* KNaF₂ (R3̄m, #166), +6.75% shear strain between [11-20] and [0001]: PBEsol theoretical energy gap 6.02 eV